When hexagonal Li2NbVS4 in P-6m2, hexagonal is calculated with r2SCAN0, the computed minimum direct band gap is 1.610 eV.